PBEsol on r2SCAN geometries run on Pd-site W in amorphous Pd80Si20, averaged over sites (remark: not checked against measurements; a learned potential made the glass; only 2 sites gave a value; sites were chosen for an easy hop of the host's atom) finished: binding energy to a neighbouring Pd vacancy (positive if they attract) = -0.27 eV
PBEsol on r2SCAN geometries run on Cu on Pd's site in amorphous Pd80Si20, mean over sites (remark: not checked against measurements; a learned potential made the glass; some hops differ from the host atom's; sites were chosen for an easy hop of the host's atom) finished: binding energy to a neighbouring Pd vacancy (positive if they attract) = -0.08 eV
r2SCAN run on Au on Pd's site in amorphous Pd78Cu6Si16, mean over sites (remark: not checked against measurements; a learned potential made the glass; sites were chosen for an easy hop of the host's atom) finished: binding energy to a neighbouring Pd vacancy (positive if they attract) = 0.09 eV